{"formula": "Zn(iPr-amd)(C2H5) adsorbed on Co(0001)", "case": "iPr-amd: N,N'-diisopropylacetamidinate", "xc": "RPBE//rev-vdW-DF2", "remark": "the same calculation in rev-vdW-DF2 missed its lab check", "adsorption energy (negative if bound) [eV]": 0.42, "formation energy (against Zn(s), CH4(g), NH3(g) and H2(g)) [eV]": 10.81}
{"formula": "amorphous SiO2 with 4.1 OH per nm²", "case": "band of the O-H stretch of hydrogen-bonded OH bonded to Si (the higher in wavenumber of 2 such; one mode per cell) at the reacting site before the step O-H* + Hf(NEtMe)4 → O-Hf(NEtMe)3* + HNEtMe, 1.5 nm² cell", "xc": "r2SCAN+rVV10", "remark": "one small patch, and a learned potential made the glass", "mean length of the stretching bonds [Å]": 0.972, "Cartesian force constant between the bond's two atoms (along the bond) [eV/Å²]": 44.4, "hydrogen-bond length from H to O [Å]": 1.90}
{"formula": "tetragonal HfSiO4", "sg": "I41/amd, No. 141", "case": "La_Hf center, in its lowest form at each charge", "xc": "HSEsol", "remark": "not checked against measurements", "relaxation volume (charge 0) [Å³]": 17.8}
{"formula": "amorphous In-Ga-Zn-O (In:Ga:Zn = 2:1:1)", "case": "O atom (bonded to 1 In, 1 Ga and 1 Zn; 1.89 Å from the defect) at interstitial H (charge +1; as a hydroxyl; nearest metals In at 2.5 Å, Ga at 2.7 Å, In at 2.7 Å, In at 2.8 Å and In at 3.1 Å)", "xc": "r2SCAN meta-GGA", "remark": "such values missed their lab check; a learned potential made the glass", "quadrupole coupling C_Q of ¹⁷O [MHz]": 3.75, "field-gradient asymmetry η": 0.03}
{"formula": "wurtzite GaN doped with 16.7% Gd on the cation sites", "case": "(0001) film at -2% biaxial strain, one quasi-random Ga40Gd8N48 cell", "xc": "DFT-LDA", "remark": "not checked against measurements", "longitudinal sound speed along c at open circuit [km/s]": 6.89}
{"formula": "aqueous cleavage of the Sn-O bond of Sn(OH)3-OIn(OH)2(H2O) (a cluster model of an oxide of In, Ga, Zn or Sn, such as IGZO or ITO) by F⁻", "case": "3 further explicit waters, etchant at 1 mol/L, a path on which the metal first binds the new group", "xc": "ωB97M-V/SMD//B3LYP-D4", "remark": "this method missed its lab check; includes the metal's uptake of water; the metal may hold too few waters; forms with a further bridge, which can be much lower, were left out", "electronic energy of the reactant complex relative to the separated reactants [kJ/mol]": -149.8, "electronic energy of the first transition state relative to the separated reactants (Sn-F forms) [kJ/mol]": -128.5, "electronic energy of the intermediate relative to the separated reactants (with the bond whole and a new group other than water on the metal) [kJ/mol]": -184.4, "electronic energy of the second transition state relative to the separated reactants (Sn-O breaks) [kJ/mol]": -140.6, "electronic energy of the product complex relative to the separated reactants [kJ/mol]": -142.0}
{"formula": "BH3 adsorbed on Rh(111) with an Cl precoverage of 7.0 nm⁻²", "case": "1.01 nm² cell", "xc": "RPBE//rev-vdW-DF2", "remark": "the same calculation in rev-vdW-DF2 missed its lab check on clean surfaces", "adsorption energy (negative if bound) [eV]": -0.71, "change in adsorption energy from the clean surface (positive if weaker) [eV]": 1.33}
{"formula": "cubic RuAl", "sg": "Pm-3m, No. 221", "case": "unsupported 1.81-nm-thick nanosheet with (111) faces, made, 21 atomic layers, both faces Al-terminated", "xc": "RPBE on rescaled r2SCAN geometries", "density of states at the Fermi level [states/(eV atom)]": 0.865}
{"formula": "pair of neutral Cs and Au atoms in vacuum", "case": "lowest electronic state found, classical scattering by the repulsive part of the potential, by centre-of-mass energy", "xc": "scalar-relativistic r2SCAN", "remark": "not checked against measurements", "momentum-transfer cross section (at 100 eV) [Å²]": 5.88, "momentum-transfer cross section (at 300 eV) [Å²]": 3.92, "momentum-transfer cross section (at 1000 eV) [Å²]": 2.31, "momentum-transfer cross section (at 3000 eV) [Å²]": 1.29}
{"formula": "the gas-phase dissociation Ta(O)H2 → Ta(O)H + H", "xc": "B2GP-PLYP-D3(BJ)//ωB97X-D3(BJ)", "remark": "not checked against measurements; a ground state's spin is unsure", "bond dissociation energy at 0 K [eV]": 3.24}
{"formula": "interstitial H in amorphous In-Ga-Zn oxide (In:Ga:Zn = 4:1:1)", "case": "174-atom sample no. 3", "xc": "HISS + transition-state theory with r2SCAN prefactors", "remark": "a learned potential made the glass; the activation energy is too high, to judge by measurements", "log10 of the defect's diffusivity in cm²/s (charge +1, at 100 °C)": -20.0, "log10 of the defect's diffusivity in cm²/s (charge +1, at 200 °C)": -16.3, "log10 of the defect's diffusivity in cm²/s (charge +1, at 300 °C)": -13.8, "log10 of the defect's diffusivity in cm²/s (charge +1, at 400 °C)": -11.9}
{"formula": "freestanding Hf0.5Zr0.5O2 membrane with (100) faces and 6 cation layers, derived from the polar oIII polymorph (Pca2_1)", "case": "polar axis c, Hf and Zr in alternate planes, 1×2 cell, bare, doped with 1 Ge for Hf per 51 Å² cell, dopants in the second cation layer at the face with the lower vacuum level before doping", "xc": "one-shot HSE06 on r2SCAN+rVV10 orbitals and geometries", "remark": "not checked against measurements; the k-mesh can miss a band edge", "ionisation energy (face with the higher vacuum level before doping) [eV]": 8.36, "ionisation energy (face with the lower vacuum level before doping) [eV]": 8.23, "electron affinity (face with the higher vacuum level before doping) [eV]": 3.16, "electron affinity (face with the lower vacuum level before doping) [eV]": 3.03, "computed band gap (counting any surface states) [eV]": 5.2}
{"formula": "freestanding ZrO2 membrane with (011) faces and 8 cation layers, derived from the polar oIII polymorph (Pca2_1)", "case": "polar axis c, 1×2 cell, with 1 × (O²⁻ added on the positive face and O²⁻ taken off on the negative face) per 76 Å² cell", "xc": "one-shot HSE06 on r2SCAN+rVV10 orbitals and geometries", "remark": "this method missed its lab check; the k-mesh can miss a band edge", "ionisation energy (from the bulk band edge, polarization's positive face) [eV]": 7.03, "ionisation energy (from the bulk band edge, polarization's negative face) [eV]": 7.26}
{"formula": "O vacancy with added H near the interface of SiO2 on the polar faces of 4H-SiC", "case": "0.9 Å into the amorphous SiO2 from interface 1, the Si face, (0001), of 4H-SiC against SiO2", "xc": "TASK", "remark": "one site in one model; one charge is only metastable; the passivant doesn't stay bonded at the defect; the same calculation in HSE06 missed its lab check", "transition level above valence band of 4H-SiC (+3/+1) [eV]": -1.16, "transition level above valence band of 4H-SiC (+2/+1) [eV]": -2.82}
{"formula": "surface-bound Al(CH3CH(CH2)CH3)F2 on the (110) facet of gamma-phase TiAl terminated by aluminum atoms", "xc": "rev-vdW-DF2", "remark": "this method missed its lab check on binding energies", "harmonic free energy of adsorption at 10 Pa (200 °C) [eV]": -0.65, "harmonic free energy of adsorption at 10 Pa (300 °C) [eV]": -0.37, "harmonic free energy of adsorption at 10 Pa (400 °C) [eV]": -0.09}
{"formula": "the reaction Al(C2H5)(Cp)* → Al(Cp)* + C2H5* on Al-terminated Al3Ta(110)", "xc": "r2SCAN+rVV10//rev-vdW-DF2", "remark": "this method puts whole depositions too far uphill", "reaction energy (each species adsorbed separately) [eV]": 0.26}
{"formula": "gaseous Ir(O)H2", "case": "name: dihydridooxoiridium", "xc": "binary-encounter-Bethe (BEB) theory on Hartree-Fock orbitals with an ωB97M-V threshold", "remark": "not checked against measurements; Hartree-Fock's electronic state may differ from DFT's", "peak total electron-impact ionization cross section [Å²]": 7.36, "electron energy at the peak of the ionization cross section [eV]": 82}
{"formula": "amorphous Ga-Zn mixed oxide with a molar Ga-to-Zn ratio of 2:1", "case": "O atom (bonded to 2 Ga and 1 Zn; to 3 Ga and 1 Zn without the defect; 2.71 Å from the defect) at interstitial H (charge -1; as H on metal; nearest metals Ga at 1.6 Å, Ga at 2.1 Å, Ga at 2.9 Å, Zn at 3.1 Å and Zn at 3.2 Å)", "xc": "HSE06 on r2SCAN geometries", "remark": "such values missed their lab check; a learned potential made the glass; usually not the lowest form at this charge; includes a lasting rearrangement of the glass", "quadrupole coupling C_Q of ¹⁷O [MHz]": 2.88}
{"formula": "the gas-phase reaction TaF4(NMe2) → TaF4 + NMe2", "xc": "a collision-limit estimate on r2SCAN-D4//PBE0-D3(BJ)", "remark": "not checked against measurements", "log10 of an upper bound on the high-pressure rate constant in s⁻¹ (200 °C)": -18.0, "log10 of an upper bound on the high-pressure rate constant in s⁻¹ (300 °C)": -11.5, "log10 of an upper bound on the high-pressure rate constant in s⁻¹ (400 °C)": -6.9}
{"formula": "amorphous Ga-Zn oxide (Ga:Zn = 5:1)", "case": "Ga atom (neighbours O at 1.82, 1.83 and 1.84 Å; nearest metal Ga at 2.80 Å; 1.68 Å from the defect) at an O vacancy holding one H (charge 0; as H on metal; the missing O was bonded to 2 Ga and 1 Zn; nearest metals Ga at 1.7 Å, Ga at 1.8 Å, Zn at 2.4 Å, Ga at 2.9 Å and Ga at 3.1 Å)", "xc": "LAK on r2SCAN geometries", "remark": "a learned potential made the glass; this form is never the stable one in HSE06", "net s spin on the atom (in its PAW sphere) [electrons]": 0.027, "net p spin on the atom (in its PAW sphere) [electrons]": 0.067, "net d spin on the atom (in its PAW sphere) [electrons]": 0.020}
{"formula": "pair of neutral O and Au atoms in vacuum", "case": "lowest electronic state found, head-on collision, by centre-of-mass energy", "xc": "scalar-relativistic Hartree-Fock", "remark": "not checked against measurements", "distance of closest approach (at 1000 eV) [Å]": 0.4942, "distance of closest approach (at 3000 eV) [Å]": 0.3338}
{"formula": "one N atom replacing one O atom in a-InGaZnO4 at a reduced density of 5.24 g/cm³", "case": "at an O site originally bonded to Zn at 2.02 Å, Zn at 2.04 Å, In at 2.22 Å, In at 2.23 Å", "xc": "r2SCAN meta-GGA", "remark": "a learned potential made the glass; not checked against measurements, and a related check on crystals missed; a single hole may be bound too weakly; one site in one model; includes a lasting rearrangement of the glass", "transition level below conduction band (+1/0) [eV]": 0.74, "transition level above valence band (+1/0) [eV]": 0.82}
{"formula": "CHF3/Ru(0001), clean surface", "case": "coverage 0.99 per nm², intact", "xc": "r2SCAN+rVV10", "deformation energy of the surface [eV]": 0.00, "deformation energy of the adsorbate [eV]": 0.00, "interaction energy of the deformed adsorbate and surface [eV]": -0.28, "nonlocal dispersion term of the adsorption energy [eV]": -0.20, "zero-point energy change on adsorption [eV]": 0.01, "highest harmonic wavenumber of the adsorbate [cm-1]": 3069}
{"formula": "hexagonal ZrB2", "sg": "P6/mmm, No. 191", "case": "Co interstitial migration", "xc": "r2SCAN meta-GGA", "magnetic moment of Co (in the lowest state) [μB]": 0.0, "relaxation volume (in the lowest state) [Å³]": 20.6, "shortest Co-B distance (in the lowest state) [Å]": 1.93}